PBEsol run on Au₂Cu (Pnma, #62), (010)-oriented surface, d_slab = 6.0 Å finished: theoretical band gap = 0.0 eV
HSE06 run on Sc₈InS₄ (I4/m, #87), neutral Va_Sc defect (site 1 of 2), 26-atom cell, chemical potentials of the pure elements (remark: doubtful: it includes the strain energy of another functional's geometry) finished: defect formation energy = 2.0 eV
rVV10 run on YSc₂Zn (P4/mmm, #123), neutral Bᵢ defect, 32-atom cell, chemical potentials of the pure elements (remark: doubtful: it includes the strain energy of another functional's geometry) finished: defect formation energy = 0.1 eV
HSE06 run on Y₂Cu₂O₅ (C2/m, #12), (010)-oriented surface, d_slab = 7.8 Å finished: theoretical minimum direct band gap = 0.480 eV
PBEsol run on Co₅Cu (P6̄m2, #187) finished: lowest zone-center optical phonon frequency (negative if imaginary) = 74.36 cm-1
PBEsol run on MnGaGe (P4/nmm, #129), Ag_Mn defect, 1 out of 8 finished: DOS near EF (about ±0.4 eV) = 0.567 states/eV per atom, spin polarization P close to the Fermi level = -30.31 %, highest spin magnetic moment among all atomic sites = 2.151 μ_B
rev-vdW-DF2 run on InSnTe (R3̄m, #166), sheet, 2-layer slab finished: cleaving energy = 0.2 J m-2
SevenNet-0 (machine-learned potential) run on Rb₃O₄F (I4/mmm, #139), (100)-oriented surface, d_slab = 6.1 Å finished: γ_surf = 0.3 J m-2
PBEsol run on SrCa₂Ir (Cmcm, #63) finished: DOS near EF (about ±0.2 eV) = 0.549 states/eV per atom, isotropic shear modulus μ (Hill approximation) = 16.58 GPa, Young's modulus (Voigt–Reuss–Hill average) = 41.84 GPa, Poisson's ratio (Voigt–Reuss–Hill average) = 0.262, longitudinal sound velocity vl (polycrystalline) = 3.197 km/s, transverse elastic wave velocity in the polycrystal = 1.816 km/s
HSE06 run on Sc₂Au₄ZnGa (R3̄m, #166) finished: DOS near EF (about ±0.2 eV) = 0.378 states/eV per atom
r2SCAN run on ZrTi₆N₇ (R3̄m, #166), F_N defect (site 1 of 4), 14.3% F substitution finished: DOS near EF (about ±0.4 eV) = 0.471 states/eV per atom
PBEsol run on Ni₃RhAg₂Cu₆ (I4mm, #107) finished: formation energy from the elements = 0.1 eV atom⁻¹
r2SCAN run on cubic rubidium nickel fluoride (Pm3̄m, #221), Li_Ni defect, 1 out of 6 (remark: doubtful: the moment doesn't fit the electron count, so bands are partly filled on this k-mesh) finished: total spin magnetic moment of the cell = 2.835 μ_B, highest spin magnetic moment among all atomic sites = 2.045 μ_B
r2SCAN run on ordered BaMgSi₀.₇₅Ge₀.₂₅ (Pm, #6) finished: crystallographic density Dx = 3.982 g/cm3, mean distance to the closest neighbouring atom = 3.019 Å, unit-cell parameter a = 8.224 Å, b lattice parameter = 4.790 Å, cell parameter along the c axis = 8.505 Å, conventional-cell β = 90.23 °
r²SCAN+D3(BJ) run on MgHg5SeTe5 (P1), P substituting for Te (site 2 of 5), 1 in 15 finished: substitution energy E_sub = 1.1 eV
SevenNet-0 (machine-learned potential) run on VMn2Al5 (I4/mmm), (100) surface, 7.6 Å film finished: γ_surf = 1.4 J m-2